Computed values

1. interstitial oxygen near the interface between amorphous Al2O3 and the underlying amorphous InGa3Zn2O8, on the a-InGa3Zn2O8 side, 0.2 Å from interface 1, bonds: 1 O at charge +2, 2 Ga and 2 Zn at charge -2: HISS (remark: one site in one model; a metastable level in HSE06; includes a wider rearrangement of the stack; its depth differs with its charge; the same calculation in HSE06 missed its lab check) +1/-1 trap level above the valence band edge of amorphous InGa3Zn2O8 2.46 eV
2. interstitial oxygen near the interface between amorphous HfO2 and the underlying amorphous InGa3Zn2O8, 0.2 Å inside amorphous InGa3Zn2O8 from interface 1, 1×Hf + 1×O + 1×Zn bonding in charge state 0, 1×Hf + 1×In + 1×Zn in charge state -2: hybrid DFT (HSE06) (remark: one site in one model; a metastable level; includes a wider rearrangement of the stack; the defect moves or rebonds away from this site; not converged with the cell's size; its depth differs with its charge; this method missed its lab check) -1/-2 trap level above the valence band edge of amorphous InGa3Zn2O8 1.75 eV, depth of the (-1/-2) defect level below the conduction band edge of amorphous InGa3Zn2O8 1.11 eV, -1/-2 trap level above the valence band edge of amorphous HfO2 1.20 eV, depth of the (-1/-2) defect level below the conduction band edge of amorphous HfO2 4.36 eV